Simulation summary

Compound	Symmetry	System	Functional	Remark	Result
AuGe₁₆F₃₁	#1	-	HISS	-	band gap calculated with HISS 3.41 eV
KBa₂Au₄	#122	-	r²SCAN	-	B_0 29 GPa
NdFe₂Si₂(104)	#139	-	r²SCAN	-	surface energy γ 1.59 J m⁻²
Cs5Sc4O8	Cmmm	(010) surface	r2SCAN+rVV10	-	electron work function 2.31 eV
SmCo₂P₂	#62	-	r²SCAN	4f moments left out	net magnetic moment μ 0.00 Bohr magnetons per atom
Sc₇Ge₃S₄	#139	-	r²SCAN	-	B_0 92 GPa
Fe₃Cd	#132	-	r²SCAN	-	average volume per atom 14.0 Å3/atom
BeSi3O7	Aem2	-	r²SCAN	-	STH binding energy 0.98 eV; ε_STH − ε_VBM 2.69 eV
Pt₂SnH₂	#139	-	r2SCAN+rVV10	-	formation energy from the elements 0.09 eV atom⁻¹
YWSbO₆(010)	#19	-	r²SCAN	-	surface energy γ 0.38 J m⁻²
SrPt₄P₆	#12	-	HSE06	-	calculated smallest direct gap 0.66 eV; calculated band-gap energy (incl. SOC) 0.66 eV
Nb₃Cu₂Tl₂	#123	-	r2SCAN+U	-	net magnetic moment μ 0.00 Bohr magnetons per atom